Computed values

monoclinic ordered MoTe1.5S0.5 in Cm, no. 8
functional: SevenNet-l3i5 (machine-learned potential)
remark: doubtful: it includes the strain energy of another functional's geometry
formation energy per atom: -0.39 eV per atom

monoclinic ordered Mg0.5Zn0.5Cl2 in C2/m, no. 12
functional: PET-MAD-S 1.6 (machine-learned potential)
remark: doubtful: it includes the strain energy of another functional's geometry
formation energy per atom: -1.76 eV per atom

orthorhombic ordered SrHf0.25Zr0.25Ti0.5O3 in Pmm2, no. 25
functional: PBEsol
formation energy per atom: -3.29 eV per atom

monoclinic ordered InTe0.5Se0.5 in Cm, no. 8, 2D slab, 1 layer
functional: rev-vdW-DF2
formation energy per atom: -0.32 eV per atom